Calculated properties

| compound | symmetry | system | method | remark | result |
|---|---|---|---|---|---|
| reaction HBr* → Br* + H* on Si/Ti-terminated C54-TiSi2(131) (axes a < b < c) | - | - | optB88-vdW//rev-vdW-DF2 | not checked against measurements | reaction energy (each species adsorbed separately) -1.70 eV |
| reaction AlH2(EtCp)* → AlH2* + (EtCp)* on Al-terminated Ni2Al3(10-11) | - | - | rev-vdW-DF2 | - | Al-C distance in the transition state (breaking bond) 2.64 Å; magnitude of the transition state's imaginary frequency (rigid slab) 74 cm-1; net Bader charge on the adsorbate in the transition state -1.35 e; zero-point correction to the forward barrier 0.02 eV |
| Langmuir–Hinshelwood step cyclo[C(O)CCHCHCHCH](a) + O(a) → cyclo[C(O)CCCHCHCH](a) + OH(a) over Ir(100) | - | - | harmonic transition-state theory on rev-vdW-DF2 | this method missed its lab check on barriers; the barrier may be too low, as DFT didn't follow the whole path | log10 of the forward rate constant in s⁻¹ (200 °C, per site at unit coverages) 3.2; log10 of the forward rate constant in s⁻¹ (300 °C, per site at unit coverages) 4.9; log10 of the forward rate constant in s⁻¹ (400 °C, per site at unit coverages) 6.1; log10 of the backward rate constant in s⁻¹ (300 °C, per site at unit coverages) 3.6 |
| 3C-SiC (F-43m) with Mg on 3.12% of the C sites (1.5×10²¹ cm⁻³) | - | periodic array of neutral dopants, at the undoped r2SCAN lattice, lowest competing form, site symmetry 3m | r²SCAN | not checked against measurements | energy relative to the preferred form with site symmetry 3m 0.11 eV; mean nearest-neighbor distance of Mg 2.369 Å; shortest nearest-neighbor distance of Mg 2.240 Å; longest nearest-neighbor distance of Mg 2.412 Å; displacement of Mg from the lattice site 0.69 Å; magnetic moment per dopant 2 μB |
| aqueous conversion of [MoO3(C6H5O3)(H2O)]⁻ (distorted octahedral, singlet, ligand bound by 1 carbonyl O and 1 phenolic O) to [MoO3(C6H5O3)]⁻ (trigonal bipyramidal, singlet, ligand bound by 1 carbonyl O and 1 phenolic O) | - | balanced by liquid water; ligand, in any protonation state: maltolate | r²SCAN-D4/SMD//B3LYP-D4 with no outer waters | not checked against measurements | standard Gibbs energy change at 25 °C -4.5 kJ/mol |
| elementary step SiHCl<sub>3</sub>* → SiCl<sub>3</sub>* + H* on tetragonal WSi<sub>2</sub>(112) (Si termination) with CO pre-adsorbed at 9.6 per nm² | - | surface cell area 1.24 nm² | r²SCAN+rVV10//rev-vdW-DF2 | the same calculation in rev-vdW-DF2 missed its lab check on clean surfaces' barriers; the layer has a lower arrangement that the search missed; the barrier may be far too high, as the path may not begin at the reactant's lowest pose; the saddle has no imaginary mode on a rigid slab; a structure isn't fully relaxed; the surface itself rearranges; counts from the reactant's rearranged layer; the top may be too high, as its layer is in a higher form than the reactant's; the search may have missed a lower arrangement of the layer; may include a further rebuilding of the surface; the layer is metastable; the saddle is mainly another motion than the bond's breaking | energy of the transition state relative to the gas-phase reactant 1.20 eV; energy of the transition state less that on the clean surface, both relative to the gas 1.09 eV |
| reaction MoH2Cp2* → MoHCp2* + H* on Mo(321) precovered with 10.8 NH per nm² | - | surface cell area 1.67 nm² | r²SCAN+rVV10//rev-vdW-DF2 | the same calculation in rev-vdW-DF2 missed its lab check on clean surfaces' barriers; a pose with a barely broken bond is lower; an adsorbed state may be short-lived; no saddle, as the path falls straight to the products; the top lies below the separated reactants or products | energy of the proposed path's top above the adsorbed reactant -0.27 eV |
| clean Al(111) surface after addition of 10.9 Cl/nm² | - | recoil ejection of AlCl2 from the surface, AlCl2 given 3.154 eV along the outward surface normal as one unit, bound by 2 Al-Cl bonds, Al 1.96 Å beneath the top atom, 0.83 nm² cell, T = 0 K, one MD run, leaving fragment counted as the kicked atoms and any ligands that stayed on them, without those that detached | r²SCAN molecular dynamics | - | force pulling the departing fragment back (at 22.43 fs) 2.18 eV/Å; force pulling the departing fragment back (at 47.59 fs) 2.62 eV/Å; force pulling the departing fragment back (at 89.82 fs) 0.60 eV/Å; force pulling the departing fragment back (at 179.43 fs) -0.21 eV/Å; force pulling the departing fragment back (at 315.78 fs) 0.16 eV/Å; force pulling the departing fragment back (at 494.98 fs) -0.41 eV/Å |
| amorphous Y<sub>2</sub>Si<sub>2</sub>O<sub>7</sub> network | - | one H2O molecule, most favorable site in one cell, center to nearest glass atom 2.37 Å before insertion, shortest contact after insertion 1.75 Å for H–O, no thermal motion | r²SCAN+rVV10 | a learned potential made the glass; for the intact gas, which may also react with the glass | harmonic wavenumber of the guest with the glass held still (highest mode) 3600 cm-1; harmonic wavenumber of the guest with the glass held still (2nd highest mode) 3280 cm-1; harmonic wavenumber of the guest with the glass held still (3rd highest mode) 1630 cm-1; harmonic wavenumber of the guest with the glass held still (4th highest mode) 810 cm-1; harmonic wavenumber of the guest with the glass held still (5th highest mode) 690 cm-1; harmonic wavenumber of the guest with the glass held still (6th highest mode) 550 cm-1 |
| the gas-phase protolysis SiF4 + CH3SH → SiF3SCH3 + HF | - | - | ωB97X-D3(BJ) | - | Si-F distance (reacting bond in the first reactant) 1.57 Å; Si-F Mayer bond order (reacting bond in the first reactant) 1.20; Hirshfeld charge on the Si in the first reactant 0.69 e; H-S distance (reacting bond in the second reactant) 1.34 Å; H-S Mayer bond order (reacting bond in the second reactant) 0.98 |
| 4H-SiC | P63mc | F on C's site next to interstitial F, on the quasi-cubic site of C, net spin 0 μB at charge +2 and 1 μB at charge +1 | HISS | - | mass-weighted displacement ΔQ between the charge states (+2/+1) 0.50 amu^½ Å; largest displacement of an atom between the charge states (+2/+1) 0.03 Å |
| wurtzite AlN | - | C<sub>N</sub>–Be<sub>Al</sub> center, charge -1, spin 1/2, about C3v symmetry, nucleus: N with 4 Al at 1.88 to 1.93 Å, 3.02 Å from the atom with the most spin, mean of 3 alike | HSE06 | - | principal ¹⁴N hyperfine value (smallest in size) 4.40 MHz; principal ¹⁴N hyperfine value (middle in size) 4.45 MHz; principal ¹⁴N hyperfine value (largest in size) 9.50 MHz; core-polarization part of the isotropic ¹⁴N hyperfine coupling -1.50 MHz |
| theta-Al<sub>2</sub>O<sub>3</sub> | C2/m | H<sub>i</sub>–F<sub>O</sub> center, charge +1, spin 1/2, on the O site with 3 Al at a mean 1.83 Å, about C1 symmetry, nucleus: O with 3 Al at 1.73 to 1.84 Å, 2.51 Å from the atom with the most spin | HSE06 | this charge is never the stable one | principal ¹⁷O hyperfine value (smallest in size) -29.9 MHz; principal ¹⁷O hyperfine value (middle in size) -30.1 MHz; principal ¹⁷O hyperfine value (largest in size) -53.4 MHz; core-polarization part of the isotropic ¹⁷O hyperfine coupling 5.61 MHz |
| monoclinic HfO<sub>2</sub> | - | Nb<sub>Hf</sub>–N<sub>O</sub> center, charge -1, spin 1/2, on the O site with 4 Hf at a mean 2.20 Å, about C1 symmetry, nucleus: O with 3 Hf at 2.13 to 2.25 Å and 1 Nb at 2.17 Å, 2.17 Å from the atom with the most spin | HSE06 | - | isotropic ¹⁷O hyperfine coupling a 0.24 MHz; axial ¹⁷O hyperfine coupling b (A∥ = a + 2b) -2.72 MHz; net spin on the atom (in its Voronoi cell) 0.022 electrons; net p spin on the atom (in its PAW sphere) 0.003 electrons |
| gaseous AlH(OSiMe3) | - | name: hydrido(trimethylsiloxo)aluminium | G0W0@ωB97X-D3(BJ)//ωB97X-D3(BJ) | not checked against measurements | binding energy of occupied level 1 (counted from the highest, with levels of like energy grouped) 7.9 eV; binding energy of occupied level 2 (counted from the highest, with levels of like energy grouped) 10.6 eV; binding energy of occupied level 3 (counted from the highest, with levels of like energy grouped) 11.8 eV; binding energy of occupied level 4 (counted from the highest, with levels of like energy grouped) 12.5 eV; binding energy of occupied level 5 (counted from the highest, with levels of like energy grouped) 12.5 eV; binding energy of occupied level 6 (counted from the highest, with levels of like energy grouped) 12.8 eV |
| gaseous Co(NH2) | - | name: amidocobalt | G0W0@ωB97X-D3(BJ)//ωB97X-D3(BJ) | not checked against measurements; spin-contaminated | binding energy of occupied level 1 (counted from the highest, with levels of like energy grouped) 7.1 eV; binding energy of occupied level 2 (counted from the highest, with levels of like energy grouped) 8.1 eV; binding energy of occupied level 3 (counted from the highest, with levels of like energy grouped) 8.3 eV; binding energy of occupied level 4 (counted from the highest, with levels of like energy grouped) 8.5 eV; binding energy of occupied level 5 (counted from the highest, with levels of like energy grouped) 8.9 eV; binding energy of occupied level 6 (counted from the highest, with levels of like energy grouped) 9.1 eV |